{"compound": "Ti2VIr", "space_group": "P4/mmm, #123", "method": "r²SCAN", "EFG tensor eigenvalue V_zz for Ti [×10²¹ V/m²]": 0.28, "EFG asymmetry parameter η at the Ti site": 0.00, "size of the Ti NMR quadrupolar coupling C_Q [MHz]": 1.70, "highest Ti NQR frequency [MHz]": 0.364, "EFG tensor eigenvalue V_zz for V [×10²¹ V/m²]": 4.59, "EFG asymmetry parameter η at the V site": 0.00}
{"compound": "Mg2Al2Te5", "space_group": "P-3m1, #164", "method": "r²SCAN+rVV10", "EFG tensor eigenvalue V_zz for Mg [×10²¹ V/m²]": 0.025, "EFG asymmetry parameter η at the Mg site": 0.00, "size of the Mg NMR quadrupolar coupling C_Q [MHz]": 0.121, "highest Mg NQR frequency [MHz]": 0.036, "EFG tensor eigenvalue V_zz for Al [×10²¹ V/m²]": -2.00, "EFG asymmetry parameter η at the Al site": 0.00}